Relaxed structures from a DFT study of P at the coincidence interface of Ir(111) with N-terminated WC-type TaN(0001)

They can include metastable forms and reference structures, such as a clean host or a free molecule. Learned potentials proposed many of the starting structures, and made any amorphous part.

A periodic cell (Ir92N52PTa39), relaxed in r2SCAN with the first 42 atoms held:
184
Lattice="10.8748 0 0 -5.4374 9.4178 0 -0.4424 0.3898 22.8331" pbc="T T T"
Ta 2.518 2.429 19.241
Ta 5.437 3.144 19.211
Ta 8.373 3.817 19.227
Ta 0.431 4.548 19.25
Ta 3.359 5.335 19.235
Ta 6.307 6.026 19.199
Ta -1.634 6.714 19.235
Ta -3.7 8.926 19.242
Ta 7.546 0.942 19.285
Ta -0.363 1.655 19.287
Ta 1.271 7.481 19.29
Ta 4.24 8.224 19.278
Ta -0.823 9.672 19.267
N 5.052 4.891 20.339
N -2.933 5.482 20.339
N 4.171 2.059 20.404
N 7.041 2.669 20.366
N -0.926 3.288 20.415
N 2.119 4.188 20.413
N -0.013 6.172 20.416
N 3.01 7.044 20.401
N 6.004 7.678 20.366
N -2.02 8.349 20.378
N 9.274 0.473 20.512
N 1.413 1.151 20.454
N 0.789 9.212 20.477
Ir 5.238 0.463 22.201
Ir -0.283 5.341 22.249
Ir -0.427 0.524 22.306
Ir 2.227 0.54 22.324
Ir 7.886 0.484 22.339
Ir 3.841 2.701 22.312
Ir 6.597 2.845 22.31
Ir -1.568 2.986 22.341
Ir 2.414 5.045 22.276
Ir 5.122 5.132 22.324
Ir -3.023 5.276 22.327
Ir 3.671 7.456 22.255
Ir -4.503 7.576 22.338
Ir -1.763 7.695 22.265
Ir 1.035 7.58 22.386
Ir 1.052 2.857 22.463
Ir -1.25 8.757 1.645
Ir 0.116 1.7 1.72
Ir 2.857 1.663 1.718
Ir 5.592 1.659 1.658
Ir 8.309 1.71 1.68
Ir 4.215 3.997 1.668
Ir 6.931 4.042 1.653
Ir -1.23 4.094 1.683
Ir 1.482 4.054 1.703
Ir -2.613 6.419 1.664
Ir 0.102 6.419 1.676
Ir 2.834 6.355 1.671
Ir 5.533 6.369 1.664
Ir -4.005 8.742 1.696
Ir 4.197 8.735 1.684
Ir 1.496 8.753 1.676
Ir 1.468 0.906 3.933
Ir 4.215 0.887 3.887
Ir 6.924 0.9 3.88
Ir 9.626 0.911 3.906
Ir 2.843 3.244 3.889
Ir 5.562 3.244 3.879
Ir 0.113 3.278 3.907
Ir 8.269 3.265 3.885
Ir -1.249 5.627 3.902
Ir 1.488 5.603 3.908
Ir 4.194 5.593 3.885
Ir 6.907 5.605 3.883
Ir -2.594 7.967 3.887
Ir 0.136 7.97 3.909
Ir 2.846 7.958 3.883
Ir 5.544 7.952 3.9
Ir 0.112 0.122 6.116
Ir 2.845 0.123 6.099
Ir 5.566 0.118 6.115
Ir 8.269 0.104 6.117
Ir -1.253 2.487 6.122
Ir 1.465 2.491 6.132
Ir 4.19 2.47 6.107
Ir 6.911 2.479 6.119
Ir -2.609 4.835 6.122
Ir 0.12 4.848 6.128
Ir 2.822 4.841 6.14
Ir 5.544 4.816 6.121
Ir -3.953 7.183 6.098
Ir -1.232 7.193 6.109
Ir 1.498 7.18 6.144
Ir 4.201 7.173 6.112
Ir 0.059 1.703 8.327
Ir 2.814 1.708 8.327
Ir 4.15 3.987 8.3
Ir 6.891 4.042 8.341
Ir 0.14 6.429 8.33
Ir 5.585 6.361 8.306
Ir -2.548 6.464 8.335
Ir 1.444 8.741 8.336
Ir 4.196 8.739 8.292
Ir -3.954 8.767 8.301
Ir -1.209 8.801 8.33
Ir 5.559 1.7 8.351
Ir 8.226 1.663 8.352
Ir -1.296 4.1 8.363
Ir 1.421 4.074 8.381
Ir 2.797 6.421 8.549
Ir -2.502 8.1 10.443
Ir 6.84 0.689 10.526
Ir 9.566 0.816 10.467
Ir 1.408 0.929 10.455
Ir 4.194 1.092 10.505
Ir 7.992 3.108 10.538
Ir -0.118 3.268 10.493
Ir 2.641 3.3 10.529
Ir 4.555 5.214 10.496
Ir 7.186 5.643 10.542
Ir -0.967 5.91 10.527
Ir 5.597 7.92 10.462
P 3.432 7.141 10.622
N 0.029 6.263 12.226
N 2.933 7.113 12.231
N 0.924 9.178 12.233
N 4.252 1.911 12.306
N 7.153 2.678 12.296
N 2.157 4.056 12.305
N 5.056 4.758 12.344
N 9.296 0.44 12.398
N 1.302 1.15 12.421
N -0.708 3.303 12.38
N -2.924 5.534 12.358
N 5.833 7.776 12.431
N -2.115 8.392 12.364
Ta 0.476 4.597 13.449
Ta 1.254 7.487 13.423
Ta -0.782 9.622 13.437
Ta 7.562 0.963 13.468
Ta -0.38 1.669 13.539
Ta 2.578 2.398 13.482
Ta 5.487 3.11 13.49
Ta 8.425 3.829 13.487
Ta 3.375 5.312 13.452
Ta 6.284 6.01 13.482
Ta -1.619 6.713 13.471
Ta -3.721 8.902 13.532
Ta 4.186 8.196 13.57
N 2.135 4.102 14.946
N 0.03 6.254 14.941
N 0.856 9.162 14.941
N 9.223 0.473 15.007
N 1.296 1.193 15.003
N 4.217 1.911 14.959
N 7.148 2.63 14.964
N -0.802 3.354 14.987
N 5.05 4.821 14.956
N -2.889 5.517 14.961
N 2.938 6.984 14.95
N 5.889 7.709 14.998
N -2.05 8.425 14.973
Ta 7.556 0.945 16.382
Ta -0.384 1.674 16.401
Ta 2.542 2.404 16.369
Ta 5.465 3.121 16.352
Ta 8.399 3.838 16.364
Ta 0.449 4.572 16.357
Ta 3.368 5.303 16.35
Ta 6.305 6.02 16.357
Ta -1.636 6.741 16.356
Ta 1.28 7.471 16.357
Ta 4.206 8.195 16.393
Ta -3.725 8.919 16.382
Ta -0.804 9.643 16.36
N 5.033 4.825 17.734
N -2.893 5.532 17.739
N 9.236 0.463 17.814
N 1.296 1.196 17.78
N 4.207 1.923 17.762
N 7.134 2.62 17.759
N -0.807 3.354 17.772
N 2.107 4.104 17.756
N 0.034 6.263 17.771
N 2.936 6.997 17.774
N 5.89 7.718 17.763
N -2.043 8.443 17.761
N 0.862 9.161 17.8

A periodic cell (Ir93N52PTa39), relaxed in r2SCAN with the first 42 atoms held:
185
Lattice="10.8748 0 0 -5.4374 9.4178 0 -0.4424 0.3898 22.8331" pbc="T T T"
Ta 2.518 2.429 19.241
Ta 5.437 3.144 19.211
Ta 8.373 3.817 19.227
Ta 0.431 4.548 19.25
Ta 3.359 5.335 19.235
Ta 6.307 6.026 19.199
Ta -1.634 6.714 19.235
Ta -3.7 8.926 19.242
Ta 7.546 0.942 19.285
Ta -0.363 1.655 19.287
Ta 1.271 7.481 19.29
Ta 4.24 8.224 19.278
Ta -0.823 9.672 19.267
N 5.052 4.891 20.339
N -2.933 5.482 20.339
N 4.171 2.059 20.404
N 7.041 2.669 20.366
N -0.926 3.288 20.415
N 2.119 4.188 20.413
N -0.013 6.172 20.416
N 3.01 7.044 20.401
N 6.004 7.678 20.366
N -2.02 8.349 20.378
N 9.274 0.473 20.512
N 1.413 1.151 20.454
N 0.789 9.212 20.477
Ir 5.238 0.463 22.201
Ir -0.283 5.341 22.249
Ir -0.427 0.524 22.306
Ir 2.227 0.54 22.324
Ir 7.886 0.484 22.339
Ir 3.841 2.701 22.312
Ir 6.597 2.845 22.31
Ir -1.568 2.986 22.341
Ir 2.414 5.045 22.276
Ir 5.122 5.132 22.324
Ir -3.023 5.276 22.327
Ir 3.671 7.456 22.255
Ir -4.503 7.576 22.338
Ir -1.763 7.695 22.265
Ir 1.035 7.58 22.386
Ir 1.052 2.857 22.463
Ir 6.935 4.039 1.647
Ir -1.248 8.756 1.632
Ir 2.86 1.65 1.699
Ir 0.114 1.691 1.708
Ir 5.601 1.657 1.651
Ir 8.312 1.706 1.673
Ir 1.482 4.049 1.692
Ir 4.22 3.991 1.658
Ir -1.231 4.089 1.676
Ir 2.837 6.348 1.658
Ir -2.614 6.414 1.652
Ir 0.101 6.416 1.67
Ir 5.535 6.363 1.654
Ir -4.001 8.734 1.679
Ir 4.199 8.73 1.671
Ir 1.5 8.751 1.672
Ir 1.481 0.894 3.895
Ir 4.216 0.889 3.866
Ir 6.926 0.894 3.876
Ir 9.629 0.901 3.898
Ir 2.851 3.225 3.867
Ir 5.568 3.238 3.872
Ir 0.111 3.263 3.884
Ir 8.27 3.256 3.875
Ir -1.254 5.621 3.885
Ir 1.488 5.591 3.88
Ir 4.2 5.581 3.871
Ir 6.909 5.603 3.871
Ir 5.556 7.949 3.876
Ir -2.592 7.971 3.866
Ir 0.137 7.971 3.889
Ir 2.851 7.952 3.861
Ir 2.844 0.129 6.105
Ir 5.568 0.11 6.11
Ir 1.463 2.45 6.081
Ir -1.257 2.465 6.106
Ir 4.203 2.463 6.112
Ir 6.914 2.465 6.113
Ir -2.61 4.825 6.108
Ir 0.1 4.82 6.072
Ir 2.836 4.799 6.08
Ir 5.564 4.805 6.101
Ir -3.939 7.179 6.093
Ir -1.251 7.2 6.063
Ir 1.49 7.175 6.067
Ir 4.226 7.165 6.057
Ir -5.319 9.517 6.087
Ir 2.839 9.511 6.106
Ir 2.875 6.34 8.227
Ir 0.109 6.427 8.217
Ir 8.225 1.646 8.333
Ir 0.056 1.665 8.3
Ir 2.826 1.727 8.327
Ir 1.399 4.011 8.255
Ir 4.204 4.003 8.332
Ir 6.894 4.028 8.332
Ir -1.313 4.057 8.336
Ir -2.534 6.441 8.323
Ir 5.604 6.355 8.31
Ir 1.473 8.692 8.34
Ir 4.2 8.678 8.301
Ir -3.943 8.774 8.305
Ir -1.208 8.786 8.319
Ir 5.561 1.672 8.353
P 1.496 5.679 10.035
Ir -2.505 8.107 10.448
Ir 9.547 0.757 10.466
Ir 1.407 0.98 10.458
Ir 4.172 1.131 10.508
Ir 7.957 3.078 10.53
Ir -0.185 3.206 10.482
Ir 2.555 3.513 10.531
Ir 4.496 5.395 10.509
Ir 7.17 5.64 10.522
Ir 2.896 7.663 10.452
Ir 5.647 7.914 10.46
Ir 6.858 0.603 10.557
Ir -0.813 5.897 10.567
N 4.248 1.925 12.313
N 7.143 2.678 12.298
N 5.012 4.803 12.319
N -2.925 5.527 12.347
N 0.898 9.19 12.296
N 9.297 0.509 12.423
N 1.297 1.165 12.431
N -0.691 3.338 12.397
N 2.133 4.054 12.405
N -0.008 6.275 12.36
N 2.928 7.1 12.381
N 5.86 7.786 12.423
N -2.109 8.405 12.372
Ta 7.551 0.974 13.49
Ta 2.579 2.401 13.503
Ta 5.478 3.136 13.481
Ta 8.414 3.838 13.485
Ta 0.468 4.61 13.533
Ta 3.363 5.338 13.492
Ta 6.277 6.019 13.475
Ta -1.655 6.728 13.497
Ta 1.249 7.486 13.497
Ta 4.187 8.206 13.537
Ta -3.722 8.919 13.545
Ta -0.798 9.642 13.455
Ta -0.379 1.696 13.556
N 9.218 0.478 15.015
N 1.293 1.2 15.012
N 4.213 1.923 14.968
N 7.14 2.642 14.965
N -0.806 3.364 15.001
N 2.132 4.109 14.992
N 5.049 4.833 14.959
N -2.896 5.527 14.967
N 0.025 6.269 14.995
N 2.95 7.003 14.997
N 5.884 7.714 15
N -2.057 8.439 14.986
N 0.853 9.176 14.968
Ta 7.554 0.954 16.389
Ta -0.389 1.679 16.408
Ta 2.54 2.411 16.381
Ta 5.464 3.13 16.353
Ta 8.393 3.845 16.367
Ta 0.445 4.579 16.386
Ta 3.369 5.311 16.371
Ta 6.302 6.026 16.356
Ta -1.642 6.75 16.371
Ta 1.279 7.481 16.387
Ta 4.207 8.203 16.398
Ta -3.73 8.926 16.388
Ta -0.807 9.653 16.371
N 5.035 4.828 17.738
N -2.898 5.535 17.741
N 9.235 0.469 17.816
N 1.293 1.199 17.784
N 4.208 1.928 17.765
N 7.131 2.627 17.761
N -0.813 3.357 17.779
N 2.107 4.105 17.768
N 0.029 6.269 17.785
N 2.94 7.005 17.785
N 5.89 7.721 17.764
N -2.046 8.45 17.766
N 0.86 9.169 17.808

A periodic cell (Ir93N52PTa39), relaxed in r2SCAN with the first 42 atoms held:
185
Lattice="10.8748 0 0 -5.4374 9.4178 0 -0.4424 0.3898 22.8331" pbc="T T T"
Ta 2.518 2.429 19.241
Ta 5.437 3.144 19.211
Ta 8.373 3.817 19.227
Ta 0.431 4.548 19.25
Ta 3.359 5.335 19.235
Ta 6.307 6.026 19.199
Ta -1.634 6.714 19.235
Ta -3.7 8.926 19.242
Ta 7.546 0.942 19.285
Ta -0.363 1.655 19.287
Ta 1.271 7.481 19.29
Ta 4.24 8.224 19.278
Ta -0.823 9.672 19.267
N 5.052 4.891 20.339
N -2.933 5.482 20.339
N 4.171 2.059 20.404
N 7.041 2.669 20.366
N -0.926 3.288 20.415
N 2.119 4.188 20.413
N -0.013 6.172 20.416
N 3.01 7.044 20.401
N 6.004 7.678 20.366
N -2.02 8.349 20.378
N 9.274 0.473 20.512
N 1.413 1.151 20.454
N 0.789 9.212 20.477
Ir 5.238 0.463 22.201
Ir -0.283 5.341 22.249
Ir -0.427 0.524 22.306
Ir 2.227 0.54 22.324
Ir 7.886 0.484 22.339
Ir 3.841 2.701 22.312
Ir 6.597 2.845 22.31
Ir -1.568 2.986 22.341
Ir 2.414 5.045 22.276
Ir 5.122 5.132 22.324
Ir -3.023 5.276 22.327
Ir 3.671 7.456 22.255
Ir -4.503 7.576 22.338
Ir -1.763 7.695 22.265
Ir 1.035 7.58 22.386
Ir 1.052 2.857 22.463
Ir 5.6 1.658 1.65
Ir 6.933 4.042 1.646
Ir -1.247 8.754 1.636
Ir 0.113 1.697 1.711
Ir 2.859 1.654 1.7
Ir 8.311 1.709 1.668
Ir 4.218 3.993 1.658
Ir -1.233 4.092 1.673
Ir 1.484 4.052 1.686
Ir 2.837 6.349 1.659
Ir -2.613 6.417 1.656
Ir 0.103 6.415 1.672
Ir 5.533 6.364 1.658
Ir -4.005 8.736 1.678
Ir 4.199 8.729 1.672
Ir 1.5 8.751 1.672
Ir 1.469 0.909 3.881
Ir 4.217 0.889 3.864
Ir 6.924 0.896 3.874
Ir 9.629 0.912 3.886
Ir 2.852 3.231 3.87
Ir 5.566 3.241 3.87
Ir 0.111 3.268 3.878
Ir 8.27 3.262 3.872
Ir -1.252 5.624 3.888
Ir 1.491 5.59 3.892
Ir 4.199 5.583 3.876
Ir 6.908 5.605 3.869
Ir 5.546 7.948 3.888
Ir -2.592 7.969 3.873
Ir 0.137 7.967 3.889
Ir 2.85 7.951 3.863
Ir 0.129 0.12 6.073
Ir 2.825 0.134 6.051
Ir 5.576 0.116 6.096
Ir 8.298 0.103 6.071
Ir -1.256 2.471 6.112
Ir 1.468 2.475 6.103
Ir 4.204 2.464 6.109
Ir 6.915 2.469 6.109
Ir -2.61 4.832 6.107
Ir 0.115 4.813 6.07
Ir 2.834 4.812 6.109
Ir 5.562 4.806 6.104
Ir -3.949 7.18 6.09
Ir -1.242 7.187 6.081
Ir 1.503 7.164 6.079
Ir 4.213 7.158 6.089
Ir 0.16 6.36 8.244
Ir 0.063 1.696 8.314
Ir 2.813 1.724 8.31
Ir 5.569 1.709 8.348
Ir 8.231 1.656 8.314
Ir 4.182 3.998 8.329
Ir 6.911 4.022 8.333
Ir -1.276 4.069 8.305
Ir 1.417 4.054 8.335
Ir 2.877 6.313 8.344
Ir 5.597 6.34 8.315
Ir -2.555 6.418 8.326
Ir 1.576 8.668 8.278
Ir 4.234 8.708 8.282
Ir -3.94 8.778 8.277
Ir -1.232 8.823 8.26
P 0.043 8.061 9.967
Ir 5.663 7.927 10.441
Ir -2.561 8.131 10.447
Ir 9.545 0.793 10.464
Ir 1.406 0.962 10.453
Ir 4.162 1.163 10.501
Ir 7.959 3.052 10.531
Ir -0.159 3.3 10.486
Ir 2.618 3.36 10.515
Ir 4.43 5.384 10.504
Ir 7.138 5.632 10.53
Ir 3.051 7.734 10.491
Ir 6.787 0.482 10.619
Ir -0.879 6.082 10.623
N 4.259 1.914 12.323
N 7.143 2.679 12.305
N 2.147 4.066 12.313
N 5.027 4.804 12.301
N -2.911 5.538 12.34
N 2.874 7.074 12.341
N 9.286 0.506 12.421
N 1.292 1.154 12.422
N -0.724 3.329 12.379
N 0.05 6.246 12.366
N 5.85 7.777 12.416
N -2.14 8.409 12.4
N 0.908 9.187 12.421
Ta 7.556 0.983 13.513
Ta 2.573 2.402 13.485
Ta 5.473 3.133 13.482
Ta 8.411 3.844 13.482
Ta 0.474 4.574 13.489
Ta 3.369 5.328 13.45
Ta 6.28 6.016 13.468
Ta -1.637 6.726 13.505
Ta 1.243 7.475 13.541
Ta 4.18 8.197 13.524
Ta -0.814 9.634 13.5
Ta -0.375 1.684 13.553
Ta -3.733 8.913 13.553
N 5.046 4.828 14.949
N 9.22 0.471 15.014
N 1.29 1.198 15.011
N 4.209 1.921 14.969
N 7.14 2.639 14.97
N -0.807 3.357 14.994
N 2.13 4.101 14.962
N -2.896 5.522 14.962
N 0.027 6.251 14.996
N 2.948 6.995 14.984
N 5.875 7.709 14.996
N -2.06 8.432 15
N 0.846 9.17 15.009
Ta 7.552 0.95 16.399
Ta -0.388 1.675 16.406
Ta 2.538 2.409 16.374
Ta 5.461 3.129 16.353
Ta 8.393 3.843 16.366
Ta 0.444 4.572 16.375
Ta 3.368 5.306 16.357
Ta 6.299 6.022 16.353
Ta -1.643 6.743 16.374
Ta 1.277 7.475 16.398
Ta 4.205 8.197 16.394
Ta -3.733 8.922 16.391
Ta -0.811 9.65 16.386
N 5.033 4.827 17.734
N -2.9 5.533 17.741
N 9.237 0.465 17.817
N 1.292 1.199 17.784
N 4.204 1.93 17.768
N 7.13 2.627 17.762
N -0.813 3.355 17.776
N 2.107 4.104 17.761
N 0.029 6.261 17.786
N 2.941 6.999 17.784
N 5.886 7.718 17.763
N -2.05 8.445 17.771
N 0.86 9.167 17.816

A periodic cell (Ir92N52PTa39), relaxed in r2SCAN with the first 42 atoms held:
184
Lattice="10.8748 0 0 -5.4374 9.4178 0 -0.4424 0.3898 22.8331" pbc="T T T"
Ta 2.518 2.429 19.241
Ta 5.437 3.144 19.211
Ta 8.373 3.817 19.227
Ta 0.431 4.548 19.25
Ta 3.359 5.335 19.235
Ta 6.307 6.026 19.199
Ta -1.634 6.714 19.235
Ta -3.7 8.926 19.242
Ta 7.546 0.942 19.285
Ta -0.363 1.655 19.287
Ta 1.271 7.481 19.29
Ta 4.24 8.224 19.278
Ta -0.823 9.672 19.267
N 5.052 4.891 20.339
N -2.933 5.482 20.339
N 4.171 2.059 20.404
N 7.041 2.669 20.366
N -0.926 3.288 20.415
N 2.119 4.188 20.413
N -0.013 6.172 20.416
N 3.01 7.044 20.401
N 6.004 7.678 20.366
N -2.02 8.349 20.378
N 9.274 0.473 20.512
N 1.413 1.151 20.454
N 0.789 9.212 20.477
Ir 5.238 0.463 22.201
Ir -0.283 5.341 22.249
Ir -0.427 0.524 22.306
Ir 2.227 0.54 22.324
Ir 7.886 0.484 22.339
Ir 3.841 2.701 22.312
Ir 6.597 2.845 22.31
Ir -1.568 2.986 22.341
Ir 2.414 5.045 22.276
Ir 5.122 5.132 22.324
Ir -3.023 5.276 22.327
Ir 3.671 7.456 22.255
Ir -4.503 7.576 22.338
Ir -1.763 7.695 22.265
Ir 1.035 7.58 22.386
Ir 1.052 2.857 22.463
Ir -1.246 8.74 1.643
Ir 2.861 1.639 1.71
Ir 5.604 1.644 1.656
Ir 0.119 1.682 1.723
Ir 8.316 1.693 1.677
Ir 1.484 4.038 1.702
Ir 4.219 3.981 1.665
Ir 6.937 4.029 1.652
Ir -1.227 4.076 1.681
Ir 2.839 6.338 1.665
Ir -2.608 6.402 1.663
Ir 0.107 6.401 1.68
Ir 5.535 6.352 1.667
Ir -3.996 8.718 1.698
Ir 1.503 8.734 1.682
Ir 4.198 8.715 1.69
Ir 1.493 0.878 3.919
Ir 4.223 0.866 3.876
Ir 6.931 0.87 3.88
Ir 9.637 0.88 3.916
Ir 0.122 3.241 3.897
Ir 2.854 3.211 3.883
Ir 5.571 3.217 3.882
Ir 8.277 3.234 3.88
Ir -1.241 5.593 3.907
Ir 1.492 5.571 3.913
Ir 4.199 5.56 3.888
Ir 6.916 5.578 3.878
Ir -2.584 7.942 3.886
Ir 0.141 7.941 3.908
Ir 2.848 7.926 3.888
Ir 5.555 7.917 3.911
Ir -1.238 2.431 6.112
Ir 1.479 2.443 6.128
Ir 4.21 2.436 6.121
Ir 6.924 2.435 6.12
Ir -2.591 4.789 6.117
Ir 0.116 4.8 6.131
Ir 2.825 4.787 6.138
Ir 5.561 4.774 6.114
Ir -3.939 7.136 6.109
Ir -1.227 7.148 6.107
Ir 1.475 7.128 6.137
Ir 4.201 7.124 6.105
Ir -5.302 9.49 6.094
Ir -2.578 9.501 6.105
Ir 0.145 9.488 6.118
Ir 2.844 9.476 6.121
Ir 0.081 1.626 8.306
Ir 5.579 1.641 8.349
Ir 8.232 1.622 8.338
Ir 2.844 1.667 8.339
Ir -1.28 4.001 8.328
Ir 4.185 3.966 8.345
Ir 6.905 4 8.342
Ir 5.593 6.312 8.336
Ir -2.561 6.369 8.314
Ir -3.912 8.719 8.308
Ir -1.187 8.738 8.288
Ir 4.23 8.661 8.297
Ir 1.41 3.998 8.376
Ir 2.844 6.295 8.363
Ir 1.519 8.644 8.37
Ir 0.146 6.337 8.559
Ir 5.653 7.894 10.447
Ir 9.584 0.767 10.463
Ir 1.443 0.894 10.456
Ir 4.215 1.09 10.514
Ir 7.997 3.095 10.527
Ir -0.129 3.161 10.466
Ir 2.657 3.305 10.533
Ir 4.4 5.385 10.507
Ir 7.09 5.622 10.52
Ir 2.987 7.763 10.472
Ir -2.395 8.019 10.46
Ir 6.868 0.633 10.555
P -0.534 6.72 10.597
N -0.073 6.339 12.154
N 4.243 1.943 12.3
N 7.139 2.698 12.286
N -0.732 3.391 12.332
N 2.133 4.098 12.284
N 5.019 4.826 12.298
N -2.93 5.585 12.327
N 2.903 7.094 12.324
N 0.879 9.226 12.295
N 9.295 0.533 12.413
N 1.295 1.167 12.413
N 5.83 7.787 12.418
N -2.127 8.402 12.402
Ta 0.468 4.631 13.444
Ta 3.351 5.351 13.442
Ta 4.622 0.251 13.459
Ta 7.55 0.994 13.482
Ta -0.37 1.74 13.528
Ta 2.555 2.441 13.476
Ta 5.467 3.158 13.47
Ta 8.403 3.876 13.452
Ta 6.277 6.037 13.469
Ta -1.67 6.748 13.533
Ta 1.254 7.531 13.473
Ta 4.168 8.235 13.53
Ta -3.734 8.93 13.537
N 2.117 4.128 14.943
N 5.037 4.844 14.948
N 0.027 6.285 14.932
N 9.217 0.498 15.004
N 1.285 1.225 15
N 4.206 1.942 14.956
N 7.136 2.66 14.955
N -0.803 3.389 14.968
N -2.909 5.54 14.959
N 2.937 7.026 14.971
N 5.869 7.733 14.997
N -2.07 8.457 14.992
N 0.85 9.187 14.964
Ta 5.457 3.143 16.346
Ta 7.55 0.967 16.384
Ta -0.392 1.696 16.395
Ta 2.533 2.426 16.367
Ta 8.39 3.858 16.355
Ta 0.442 4.594 16.352
Ta 3.362 5.324 16.351
Ta 6.292 6.038 16.352
Ta -1.646 6.761 16.364
Ta 1.274 7.492 16.37
Ta 4.2 8.217 16.39
Ta -3.737 8.941 16.384
Ta -0.814 9.665 16.37
N 5.029 4.836 17.732
N -2.901 5.542 17.738
N 9.233 0.477 17.812
N 1.289 1.21 17.779
N 4.202 1.937 17.763
N 7.129 2.637 17.756
N -0.814 3.37 17.767
N 2.101 4.117 17.755
N 0.029 6.272 17.774
N 2.935 7.01 17.778
N 5.884 7.728 17.762
N -2.049 8.456 17.765
N 0.858 9.175 17.805

A periodic cell (Ir92N52PTa39), relaxed in r2SCAN with the first 42 atoms held:
184
Lattice="10.8748 0 0 -5.4374 9.4178 0 -0.4424 0.3898 22.8331" pbc="T T T"
Ta 2.518 2.429 19.241
Ta 5.437 3.144 19.211
Ta 8.373 3.817 19.227
Ta 0.431 4.548 19.25
Ta 3.359 5.335 19.235
Ta 6.307 6.026 19.199
Ta -1.634 6.714 19.235
Ta -3.7 8.926 19.242
Ta 7.546 0.942 19.285
Ta -0.363 1.655 19.287
Ta 1.271 7.481 19.29
Ta 4.24 8.224 19.278
Ta -0.823 9.672 19.267
N 5.052 4.891 20.339
N -2.933 5.482 20.339
N 4.171 2.059 20.404
N 7.041 2.669 20.366
N -0.926 3.288 20.415
N 2.119 4.188 20.413
N -0.013 6.172 20.416
N 3.01 7.044 20.401
N 6.004 7.678 20.366
N -2.02 8.349 20.378
N 9.274 0.473 20.512
N 1.413 1.151 20.454
N 0.789 9.212 20.477
Ir 5.238 0.463 22.201
Ir -0.283 5.341 22.249
Ir -0.427 0.524 22.306
Ir 2.227 0.54 22.324
Ir 7.886 0.484 22.339
Ir 3.841 2.701 22.312
Ir 6.597 2.845 22.31
Ir -1.568 2.986 22.341
Ir 2.414 5.045 22.276
Ir 5.122 5.132 22.324
Ir -3.023 5.276 22.327
Ir 3.671 7.456 22.255
Ir -4.503 7.576 22.338
Ir -1.763 7.695 22.265
Ir 1.035 7.58 22.386
Ir 1.052 2.857 22.463
Ir -1.242 8.75 1.641
Ir 2.864 1.65 1.71
Ir 0.123 1.693 1.718
Ir 5.606 1.656 1.655
Ir 8.319 1.704 1.676
Ir 1.489 4.046 1.7
Ir 4.222 3.995 1.664
Ir 6.939 4.039 1.651
Ir -1.223 4.085 1.687
Ir 2.84 6.345 1.669
Ir -2.606 6.412 1.665
Ir 0.11 6.41 1.676
Ir 5.546 6.359 1.669
Ir -3.995 8.73 1.688
Ir 1.504 8.746 1.677
Ir 4.206 8.729 1.691
Ir 1.494 0.895 3.913
Ir 4.225 0.881 3.874
Ir 6.932 0.888 3.88
Ir 9.637 0.904 3.907
Ir 2.86 3.224 3.877
Ir 5.578 3.234 3.875
Ir 0.124 3.263 3.913
Ir 8.284 3.254 3.885
Ir -1.232 5.611 3.904
Ir 1.494 5.586 3.907
Ir 4.201 5.579 3.89
Ir 6.928 5.596 3.887
Ir 2.853 7.949 3.875
Ir -2.575 7.958 3.887
Ir 0.146 7.958 3.906
Ir 5.557 7.952 3.907
Ir 0.132 0.106 6.093
Ir 2.864 0.108 6.103
Ir -1.233 2.468 6.135
Ir 1.486 2.466 6.126
Ir 4.223 2.457 6.112
Ir 6.939 2.464 6.121
Ir -2.577 4.818 6.127
Ir 2.844 4.802 6.117
Ir 5.574 4.804 6.095
Ir 4.214 7.144 6.088
Ir -3.937 7.169 6.09
Ir -1.221 7.164 6.115
Ir 1.493 7.155 6.111
Ir 0.147 9.513 6.119
Ir 2.852 9.501 6.106
Ir 0.123 4.808 6.161
Ir 8.246 1.635 8.309
Ir 0.107 1.668 8.298
Ir 2.854 1.703 8.341
Ir 1.519 4.034 8.334
Ir 4.222 3.99 8.348
Ir 6.917 4.05 8.289
Ir 2.858 6.323 8.337
Ir 5.599 6.344 8.311
Ir -2.53 6.419 8.338
Ir 0.168 6.396 8.349
Ir 4.226 8.687 8.284
Ir -3.933 8.764 8.291
Ir -1.18 8.776 8.316
Ir 5.598 1.661 8.355
Ir 1.52 8.643 8.357
Ir -1.152 4.063 8.652
Ir 5.628 7.919 10.441
Ir -2.535 8.116 10.439
Ir 9.577 0.764 10.462
Ir 1.434 0.937 10.455
Ir 4.205 1.068 10.505
Ir 7.67 3.029 10.518
Ir 2.707 3.319 10.511
Ir 4.407 5.403 10.518
Ir 7.11 5.636 10.519
Ir 2.972 7.732 10.465
Ir 6.803 0.526 10.561
Ir -1.029 6.057 10.562
P -0.988 3.009 10.667
N 2.078 4.072 12.248
N -0.003 6.247 12.241
N 4.232 1.921 12.301
N -0.721 3.354 12.284
N 5.009 4.819 12.309
N -2.953 5.54 12.342
N 2.905 7.092 12.325
N 0.87 9.191 12.31
N 9.289 0.531 12.424
N 1.229 1.194 12.4
N 7.065 2.684 12.358
N 5.836 7.783 12.414
N -2.147 8.407 12.373
Ta 3.332 5.328 13.434
Ta 7.539 0.978 13.493
Ta 2.549 2.417 13.461
Ta 5.432 3.142 13.498
Ta 8.382 3.849 13.486
Ta 0.469 4.601 13.464
Ta 6.26 6.028 13.475
Ta -1.65 6.727 13.471
Ta 1.226 7.476 13.456
Ta 4.172 8.217 13.526
Ta -3.744 8.938 13.529
Ta -0.829 9.64 13.462
Ta -0.389 1.708 13.576
N 2.123 4.113 14.942
N 9.21 0.477 15.01
N 1.286 1.207 15.002
N 4.195 1.925 14.962
N 7.125 2.643 14.972
N -0.816 3.382 14.971
N 5.029 4.838 14.954
N -2.908 5.527 14.957
N 0.023 6.275 14.953
N 2.934 7.003 14.969
N 5.868 7.721 14.992
N -2.07 8.441 14.978
N 0.84 9.172 14.964
Ta 7.544 0.954 16.389
Ta -0.395 1.685 16.402
Ta 2.53 2.415 16.367
Ta 5.45 3.133 16.355
Ta 8.386 3.849 16.361
Ta 0.438 4.583 16.356
Ta 3.358 5.314 16.35
Ta 6.29 6.03 16.352
Ta -1.649 6.751 16.358
Ta 1.27 7.481 16.37
Ta 4.197 8.204 16.39
Ta -3.739 8.93 16.381
Ta -0.818 9.654 16.369
N 5.026 4.832 17.734
N -2.902 5.538 17.738
N 9.231 0.47 17.815
N 1.288 1.203 17.781
N 4.197 1.93 17.764
N 7.127 2.63 17.761
N -0.815 3.363 17.771
N 2.098 4.109 17.756
N 0.025 6.266 17.774
N 2.932 7.003 17.778
N 5.883 7.723 17.762
N -2.053 8.447 17.762
N 0.855 9.168 17.805
